[r2SCAN with HSE06 band edges] HfSiO4 (I41/amd), Nb on Si's site (remark: a further charge may be stable; the carriers may be the host's own; a charge may not be stable; this method missed its lab check): lowest thermodynamically stable charge state = -5 e
[HSE06 on r2SCAN geometries] tetragonal SiO2 (P41212), α-cristobalite, shear on (001) along [010], other stresses relaxed (remark: the same calculation in r2SCAN missed its lab check; the functionals may not fail in the same way): ideal shear strength (estimated at the r2SCAN peak strain) = 3.40 GPa
[r2SCAN+rVV10//rev-vdW-DF2] the reaction ScCl3* → ScCl2* + Cl* on Al/Sc-terminated Al3Sc(111) precovered with 5.2 C2H5 per nm², 1.16 nm² cell (remark: the same calculation in rev-vdW-DF2 missed its lab check on clean surfaces' barriers; the saddle has no imaginary mode on a rigid slab; the layer rearranges into a higher form than its reference, and a lower one may exist; getting through the layer probably has a higher barrier; it binds differently on the clean surface): TS energy shift, covered minus clean surface, gas-referenced = 1.59 eV
[HSE06 on r2SCAN+rVV10 geometries] zinc blende AlN with Be on 8.33% of the cation sites and Sn on 8.33% of the cation sites, stress-free, one quasi-random Al40Be4Sn4N48 cell (remark: this method missed its lab check): calculated VBM–CBM gap (counting any defect levels) = 3.86 eV
[LAK with a full core hole on r2SCAN geometries] amorphous In-Ga oxide (In:Ga = 1:2), O atom (neighbours Ga at 1.91 Å (which has 4 O), Ga at 1.92 Å (4 O), In at 2.26 Å (5 O); 1.64 Å from the defect) at an O vacancy (charge +2; the missing O was bonded to 3 Ga; nearest metals Ga at 1.9 Å, Ga at 2.1 Å, Ga at 2.4 Å, Ga at 3.1 Å and In at 3.3 Å), 1 eV broadening, energy scale calibrated to ZnO's measured peak (remark: such values missed their lab check; a learned potential made the glass): X-ray absorption onset E_onset at the O K edge (0.25 Mb criterion) = 532.36 eV, O K-edge XAS centroid (528–548 eV) = 538.12 eV, energy of the 1st of 4 peaks in the oxygen K-edge X-ray absorption spectrum = 534.3 eV, O K-edge photoabsorption peak location (no. 2 of 4) = 536.8 eV, O K-edge XANES peak position (peak 3 of 4) = 543.7 eV, O K-edge XANES peak energy (peak 4 of 4) = 547.2 eV
[rev-vdW-DF2] clean TiN(100) surface, ordered monolayer of the carboxylic acid C19H38O2 (R-COOH → RCOO* + ½ H2, R = octadecyl), packing density 3.2 molecules/nm², 2 per supercell: total number of gauche linkages in the tails = 0 per cell, average number of molecule–surface bonds = 2 per molecule, avg. bond length, adsorbate O to substrate Ti = 2.09 Å
[BEEF-vdW on rescaled rev-vdW-DF2 geometries] Br in place of one Ni atom 1.7 Å below the ferromagnetic Ni(100) surface, Br relaxes off the site (remark: the same calculation in rev-vdW-DF2 missed its lab check on pure metals; metastable, as the impurity lies over 1 eV lower away from the site): formation energy of substitutional Br on the Ni site, with μ_Br from gas-phase HBr − ½ H2 and μ_Ni from ferromagnetic bulk Ni = 2.75 eV, segregation energy E_seg with respect to the same type of site at a depth of 5.2 Å (negative if this site is favoured) = -0.06 eV
[PBEsol] amorphous Ru36Ta54N10, melt-quenched (remark: a learned potential made the glass): dens. = 14.8 g/cm3
[rev-vdW-DF2] (CH3)2NNH2 adsorbed on Ru(0001) already carrying 4.9 C2H5 adsorbates per square nanometre, slab cell with a surface area of 1.02 nm² (remark: this method missed its lab check on clean surfaces; the layer has a lower arrangement that the search missed; the search may have missed a lower arrangement of the layer): Ead (negative = bound) = -0.91 eV, change in E_ads with respect to the pristine surface (positive = less strongly bound) = 0.90 eV
[r2SCAN] cubic CoAl (Pm-3m), shear plane (110), shear direction [001], constant isotropic confining pressure 4 GPa, all other stresses relaxed, stress and strain zeroed after pressurization (remark: not checked against measurements; run without spin, though a magnetic state lies lower at the highest stress): τ_ideal (true shear stress, first peak) = 27.9 GPa, engineering shear strain at peak shear stress = 28 %
[r2SCAN+rVV10 on rev-vdW-DF2 geometries] bare MgO(100), ordered monolayer of the sulfonic acid C10H5F17O3S (R-SO3H → RSO3* + H*, R = 1H,1H,2H,2H-perfluorodecyl, H* on a surface anion), 2.84 molecules per nm², 1 per cell (remark: this kind of calculation missed its lab check; such changes were mostly too negative): ΔWF upon coating (vacuum-level offset, band bending not included) = 1.92 eV
[ωB97X-D3(BJ)] the gas-phase ligand exchange RuOF4 + Al(C2H5)3 → RuO(C2H5)F3 + Al(C2H5)2F: length of the reacting Ru–F bond in the first reactant = 1.83 Å, Mayer bond order of the first reactant's reacting ruthenium–fluorine bond = 0.83, Hirshfeld atomic charge on ruthenium in reactant 1 = 1.00 e, separation between the Al and C atoms of the second reactant's reacting bond = 1.96 Å, Mayer bond order (MBO) of the reactive Al–C bond in the second reactant = 1.03, q(Al) (Hirshfeld, second reactant) = 0.57 e
[RPBE//r2SCAN+rVV10] bare Au(111) following fluorine adsorption, 20.6 × 10¹⁴ cm⁻² F added, removal of one surface atom as AuF3(g), 0.87 nm² slab cell (remark: not checked against measurements; a rebuilt layer, which a real surface needn't reach; an upper bound): removal energy at the easiest site found, with any ligands taken from the surface = 1.48 eV
[r2SCAN] Ti on the Ni site at the (111) twin boundary in MnP-type NiSi, areal solute density 1/1.14 nm⁻² (remark: not checked against measurements; may depend strongly on the coverage; the cut leaves faces that lie above the crystal's plain ones): Rice-Wang ΔW_sep per solute, no solute migration to a better surface site after cleavage (< 0 embrittling) = 0.41 eV, change in work of separation per area, solute retained at the site exposed by cleavage = 0.06 J m-2, E_seg^FS (substitutional in bulk NiSi → as-cleaved surface site, negative = bound) = -1.10 eV
[harmonic transition-state theory on RPBE//rev-vdW-DF2] reaction TiBr4* → TiBr3* + Br* on Al-terminated γ-TiAl(110) precovered with 8.8 CH3 per nm², slab cell with a surface area of 1.37 nm² (remark: the surface itself rearranges; counts from the reactant's rearranged layer; the top may be too high, as its layer is in a higher form than the reactant's; the search may have missed a lower arrangement of the layer; may include a further rebuilding of the surface; the layer is metastable; only an estimate, as no saddle converged; may be too fast, as any rise to the separated fragments isn't counted): log10 of the reactive sticking coefficient at 300 °C, neglecting site blocking by the layer = -18.4
[HSE06] interfacial N dangling bond backed by three Ga, with F added, in Al2O3/Al0.25Ga0.75N(0001), distance from interface 2 1.2 Å, within Al0.25Ga0.75N, (000-1) N-face in contact with Al2O3 (remark: one site in one model; shallow levels aren't counted; a lower structure may be missing; the passivant doesn't stay bonded at the defect; the defect moves or rebonds away from this site; its depth differs with its charge): equilibrium charge state with EF = E_VBM of Al0.25Ga0.75N = 0.00 e, lowest-energy charge state with the Fermi level at the Al0.25Ga0.75N CBM = -2 e
[r2SCAN ΔSCF on r2SCAN+rVV10 geometries] clean InP(110), O atom (bonded to P of the surface; accepting an H bond from O) of reacted H2O2 (split into O (on P) and H2O (on In)), areal coverage of 0.68 per square nanometer (remark: not checked against measurements; other products may be lower): ΔBE(O 1s) vs. O bonded to H and O in H2O2(g) = -6.17 eV, initial-state contribution to the O 1s core-level shift relative to O bonded to H and O in gaseous H2O2 = -2.17 eV, screening part of the O 1s BE shift vs. the O with H and O neighbors in gaseous H2O2 = -4.00 eV
[rev-vdW-DF2] dicobalt hexacarbonyl tert-butylacetylene adsorbed on bare Ti(0001), coverage 0.84 per nm², intact (remark: the same calculation in r2SCAN+rVV10 missed its lab check; the program warned about an electronic state; partly dissociated, with a bond stretched by over 18%; at best metastable, as a reacted form is lower in r2SCAN+rVV10): energy of adsorption, negative when adsorption is favorable = -13.75 eV
[PBE0-D3(BJ)/SMD//B3LYP-D4] aqueous cleavage of the In-O bond of In(OH)2(H2O)-OSn(OH)3 (a cluster model of an oxide of In, Ga, Zn or Sn, such as IGZO or ITO) by HF with H3O⁺, 3 extra explicit H2O, [preassociated etchant] = 1 M, via initial coordination of the entering group to the metal (remark: this method missed its lab check; the metal has fewer neighbors than in many solids, so may react far more easily than its film; the metal may hold too few waters; ωB97M-V's barriers on metals are below measured ones; forms with a further bridge, which can be much lower, were left out): log₁₀(k_TST/s⁻¹) per bond (25 °C, [preassociated etchant] = 1 M) = 4.0
[HSE06 on r2SCAN geometries] amorphous indium gallium zinc oxide with an atomic ratio of In:Ga:Zn = 2:1:3, O vacancy with one H 2.1 Å away (charge 0; as H on metal; the missing O was bonded to 2 In, 1 Ga and 1 Zn; the metals nearest to the vacant site are In at 1.7 Å, In at 1.8 Å, Ga at 2.5 Å, Zn at 2.6 Å and Zn at 3.2 Å) (remark: not checked against measurements; a learned potential made the glass; this form is never the stable one in HSE06): root-mean-square width of the entire electron spin resonance spectrum arising from indium, gallium and hydrogen hyperfine interactions = 282.4 mT, standard deviation of the full EPR spectrum due to In, Ga and H hyperfine splittings excluding the largest-contributing nucleus = 157.7 mT, PR_spin (fraction of cell, ≈160 atoms) = 0.051
[HSE06 on r2SCAN geometries] In-Ga-O in the amorphous phase (In:Ga at. ratio 3:1), Ga atom (neighbours O at 1.85, 1.87, 1.90, 2.00 and 2.03 Å; nearest metal Ga at 2.92 Å; 2.24 Å from the defect) at an O vacancy (charge +2; the missing O was bonded to 3 In and 1 Ga; nearest metals In at 2.2 Å, Ga at 2.2 Å, In at 2.3 Å, In at 2.5 Å and In at 3.3 Å) (remark: such values missed their lab check; a learned potential made the glass; the structure isn't a minimum in HSE06): ⁷¹Ga quadrupole coupling C_Q (eQV_zz/h) = -17.2 MHz, electric field gradient asymmetry parameter = 0.49
[r2SCAN+rVV10 on r2SCAN geometries] added Ir atom in a-Ga2O3, +2 charge state, Fermi level at the middle of the gap, averaged over supercells using the most stable site in each (remark: not checked against measurements; a learned potential made the glass; charge or spin leaves the guest in some cells; the glass settled further in some cells): solution energy referenced to bulk Ir = 1.35 eV, solution energy with a gas-phase Ir atom as reference = -6.23 eV
[PBEsol on HSE06 geometries] α-Al2O3 (R-3c), Li on Al's site, charge -1, spin 1/2, about C1 symmetry, nucleus: O with 4 Al at 1.87 to 2.01 Å, 2.49 Å from the atom with the most spin: isotropic hyperfine interaction with the oxygen-17 nucleus = -10.9 MHz, ¹⁷O anisotropic hfi parameter (A∥ − a)/2 = -22.5 MHz, ¹⁷O CQ = -0.99 MHz, net spin within the atom's Voronoi cell = 0.137 electrons
[r2SCAN] cubic ZrN (Fm-3m), isolated [100] nanowire with a diameter of 1.03 nm, made, 32 atoms per unit cell, composition Zr16N16 (remark: not checked against measurements): per-atom excess energy E_exc vs. bulk (0 K) = 0.560 eV atom⁻¹, excess energy per unit nominal surface area at 0 K = 1.93 J m-2
[rev-vdW-DF2] outdiffusion of atomic sulfur at the silicon/titanium-terminated Ti5Si3(0001) surface, sulfur at 2.1 atoms/nm², resurfacing from the most favorable site at most 2.15 Å deep to the most favorable surface site (remark: not checked against measurements): overall electronic energy barrier (w/o ZPVE) = 2.76 eV, ZPE correction to the activation energy = -0.02 eV, frequency prefactor evaluated at 300 °C = 6.8e+12 s⁻¹
[rev-vdW-DF2//r2SCAN+rVV10] Nb(110) with 0.8 Br/nm² on the terrace, etch step *NbBr2 + *Br → NbBr3(g) (the Nb is an adatom, and takes Br from the terrace), 1.23 nm² slab cell (remark: not checked against measurements; the open-shell product is less sure): energy of reaction with the products at infinite separation = 6.12 eV, ΔE_des of the gaseous product = 5.74 eV
[r2SCAN+rVV10] bare (111)-oriented rhodium surface, In atom (bonded to 3 Cl, and to 3 Rh of the surface) of intact adsorbed InCl3, areal coverage of 1.01 per square nanometer (remark: at best metastable, as a reacted form is lower): internuclear distance of the indium-chlorine bond = 2.66 Å, distance from adsorbate In to the bonded surface Rh atom = 2.70 Å, height relative to the topmost heavy atom of the surface before adsorption = 2.1 Å
[PBEsol on r2SCAN+rVV10 geometries] short-circuited W(110)/Pca2_1-Hf0.5Zr0.5O2(001)/W(110) heterostructure, abrupt single-domain model, ordered alloy of 8 cation layers, bcc W coherently strained to the film, cubic fluorite as the polarization reference, full Sc substitution of the terminal cations and 1/2 O vacancies per terminal cation at the top interface, polarized downward (remark: not checked against measurements): electric field across the film thickness (negative when opposing the polarisation) = -2.1 MV/cm
[DD-PBE0 on HSE06 geometries] monoclinic HfO2 (P21/c), C on O's site next to Sn on Hf's site, charge -1, spin 1/2, on the O site with 4 Hf at a mean 2.20 Å, about C1 symmetry, nucleus: Hf with 6 O at 2.05 to 2.28 Å and 1 C at 2.31 Å, 2.31 Å from the atom with the most spin (remark: this charge is never the stable one): net spin within the atom's Voronoi cell = 0.073 electrons
[r2SCAN] amorphous indium gallium zinc oxide with an atomic ratio of In:Ga:Zn = 1:4:1, O atom (neighbours Ga at 1.84 Å (which has 4 O), Ga at 1.85 Å (3 O), Zn at 1.97 Å (4 O); 3.22 Å from the defect) at an O vacancy holding one H (charge 0; as H on metal; the missing O was bonded to 2 Ga and 1 Zn; nearest metals Ga at 1.8 Å, Ga at 1.9 Å, Zn at 2.1 Å, Zn at 3.5 Å and In at 3.7 Å) (remark: a learned potential made the glass; it may ionize in a larger cell; this form is never the stable one in HSE06): integrated s spin density within the atom's PAW sphere = 0.007 electrons, α minus β p-electron population in the atom's PAW sphere = 0.060 electrons
[ωB97M-V//ωB97X-D3(BJ)] gas-phase dissociative electron attachment e⁻ + Zr(vinyl)(NMe2)3 → Zr(NMe2)3 + C2H3⁻ (remark: not checked against measurements): 0 K thermochemical threshold energy = 2.91 eV
[r2SCAN+rVV10//rev-vdW-DF2] reaction Si3H8* → SiH3SiHSiH3* + H* on Ru/Si-terminated CsCl-type RuSi(110) precovered with 14.4 Si per nm², slab cell with a surface area of 0.97 nm² (remark: not checked against measurements; the surface itself rearranges): energy change of the surface reaction, each species adsorbed on its own = -0.46 eV